Computed values

| compound | symmetry | theory | remark | formation energy [eV/atom] |
|---|---|---|---|---|
| Ti<sub>3</sub>Si<sub>4</sub>Ge<sub>2</sub> | C2 | SCAN+rVV10 | doubtful: it includes the strain energy of another functional's geometry | -0.5 |
| NbOI<sub>2</sub> | C2/m | rev-vdW-DF2 | - | -1.6 |
| Mn<sub>2</sub>InN (manganese indium nitride) | P6<sub>3</sub>/mmc | LDA | not the ground state; doubtful: it includes the strain energy of another functional's geometry | -0.3 |
| Cs2PdHg2Cl8 | C2/m | rVV10 | - | -1.2 |
| BaPdAs | P-6m2 | SOGGA | - | -0.9 |
| WMn2Ge | P4/mmm | PBEsol | - | -0.1 |
| Sc<sub>4</sub>YN<sub>5</sub> (scandium yttrium nitride) | I4/m | r²SCAN | - | -2.1 |
| Na<sub>2</sub>ZnGeTe<sub>4</sub> | I-4 | PBEsol | doubtful: it relaxed to a cell whose proportions differ from the given one's by over 8% | -0.4 |
| YBiO3 | P-3m1 | rSCAN | doubtful: it includes the strain energy of another functional's geometry | -2.6 |
| C<sub>9</sub>H<sub>14</sub>I<sub>6</sub>N<sub>2</sub>O<sub>4</sub> | P2<sub>1</sub> | HSE06+D3(BJ) | doubtful: it includes the strain energy of another functional's geometry | -0.3 |
| V-Pd-Li compound V<sub>2</sub>PdLi | P4/mmm | r2SCAN+SOC | - | 0.1 |
| V<sub>12</sub>GeAs<sub>3</sub> | Fm-3 | PET-MAD-S 1.6 (machine-learned potential) | - | -0.5 |
| GaSbSe | Cm | TM | doubtful: it includes the strain energy of another functional's geometry | -0.3 |
| Hf-Zr-Ru-Sn compound Hf<sub>2</sub>Zr<sub>4</sub>RuSn<sub>2</sub> | Amm2 | HSE06 | - | -0.5 |
| In2TeSe | Fmmm | HSE06 | - | -0.4 |
| Li<sub>2</sub>BaNb<sub>2</sub>O<sub>7</sub> (lithium barium niobium oxide) | I4/mmm | PBEsol | - | -2.8 |
| Pt<sub>5</sub>Co<sub>2</sub>SiGe<sub>3</sub> | P3m1 | r²SCAN | doubtful: it includes the strain energy of another functional's geometry | -0.2 |
| Cu<sub>2</sub>CoHfSe<sub>4</sub> (copper cobalt hafnium selenide) | I-42m | r²SCAN | - | -0.6 |
| Bi<sub>2</sub>STeH<sub>2</sub> | P-3m1 | RPA@r2SCAN | doubtful: it includes the strain energy of another functional's geometry | 0.2 |
| ordered SnZnSe<sub>0.5</sub>Te<sub>1.5</sub> | P3m1 | SevenNet-0+D3(BJ) (machine-learned potential) | - | -0.3 |
| Zr-Al compound Zr<sub>4</sub>Al | I4/mmm | vdW-DF2 | doubtful: it includes the strain energy of another functional's geometry | -0.1 |
| ZrVSe<sub>4</sub> (zirconium vanadium selenide) | P2/m | PET-OMat-S (machine-learned potential) | doubtful: it includes the strain energy of another functional's geometry | -1.0 |
| V-W compound V<sub>8</sub>W | I4/mmm | HSE06 | - | 0.0 |
| Y<sub>5</sub>P (yttrium phosphide) | R-3m | r2SCAN+D3(BJ)-ATM | - | -0.5 |